Computed values

amorphous SiCN:H dielectric whose H atomic fraction is 39% (represented by Si₃₆N₂₂C₂₈H₅₄), reaction Si-N + H2 → Si-H + H-N of one molecule with one Si-N bond, at one 1.73 Å bond picked as typical, with the attacked Si bonded to 2 N and 2 C, and the leaving N to 1 H and 2 Si at angles of 121° and 123° to the bond | PBE0-D3(BJ) on r2SCAN+rVV10 geometries (remark: not checked against measurements; the glass is a bond-switching model) | energy of the molecule beside the bond before it reacts (relative to the free gas and the empty glass) -0.08 eV